Crystal	Space group	Theory	Remark	Formation energy [eV per atom]
Ba3As5PN8O6	P1	SevenNet-0 (machine-learned potential)	-	-0.96
Zr8Co3Ni	P422	HSE	-	-0.10
Sr9P5N	Cm	LDA	doubtful: it includes the strain energy of another functional's geometry	-1.00
Co4Al3Si	P4/mmm	r²SCAN	-	-0.54
SnSi2Ge4C	Pm	HSE	-	0.36
CsAlF4	P4/mmm	GGA-PBEsol	-	-3.34
Mo2Si	I4/mcm	HSE	-	-0.30
W2Ru3Pt3	P-6m2	GGA-PBEsol	-	-0.20